DFT results

BEEF-vdW run on WIr3Co2, (110) film, about 8 Å thick (on the ordered crystal's own axes), with Cu for the outermost Co finished: net spin moment = 0.30 μ_B/atom
HSEsol run on monoclinic Rh4CoNi5 [C2/m, no. 12], (100) face, 12.8 Å thick (remark: doubtful: the run may have ended in a false, metastable or unconverged electronic or spin state) finished: net spin moment = 1.19 μ_B/atom
LDA run on hexagonal MnIr3 [P-6m2, no. 187], (11-20) face, 4.0 Å thick finished: net spin moment = 0.10 μ_B/atom
HSE06 run on Fe2PtPdNi2 [P4/mmm] finished: net spin moment = 1.53 μ_B/atom